Calculated properties

crystal  symmetry  system  theory  VBM depth below vacuum [eV]
germanium(IV) oxide  -  (001)-oriented slab, about 11 Å thick, with S for the outermost O  PBE0@PBE  8.2
SiSn  F-43m  (110) surface, 6.4 Å film, hydrogen-capped  PBEsol  4.7
Si$_{3}$C$_{2}$Ge  #20  (110) face, 9.1 Å film  HSE06@PBE  4.9
GeBiSbTe4  P2/m  sheet, 2 layers  rev-vdW-DF2  4.9